When Mg_Ga-Mn_Ga in GaN (charge -1, Cs symmetry, local vibrational mode: the 3rd highest of 4, in a phonon gap) is calculated with r²SCAN, the fraction of the mode's kinetic energy localized on the defect's Mg atom is 0.37, the fraction of the mode's kinetic energy on a nearby Ga atom is 0.08, the normalized kinetic energy distribution (KED) weight in the mode for a neighboring N atom 2.05 Å away from the defect's Mg is 0.02 and the polar angle θ of the displacement relative to c (defect Mg) is 34 °.